r²SCAN gives vacancy-mediated migration of Ni in tantalum nitride [#189] (Ta sublattice, paired with V_Ta, rich limits at the elemental references or the onset of spontaneous vacancy formation, other compounds not considered) (remark: this method missed its lab check; may not be converged with the cell's size; diffusion in real samples may be far faster) an Ea for diffusion, equilibrium cv, Ta-rich of 6.42 eV and an Ea for diffusion, equilibrium cv, N-rich of 3.72 eV.
r²SCAN gives vacancy-mediated migration of Sb in ruthenium monosilicide [#221] (solute Sb substituted for Ru plus an Ru vacancy as the starting pair, whose minimum-energy configuration has Sb on the Si site, rich conditions bounded by the pure elements or by vacancies forming spontaneously, ignoring competing phases) (remark: this method missed its lab check; may not be converged with the cell's size; an upper bound; diffusion in real samples may be far faster) an Ea for diffusion, equilibrium cv, Ru-rich of 3.41 eV and an Ea for diffusion, equilibrium cv, Si-rich of 3.14 eV.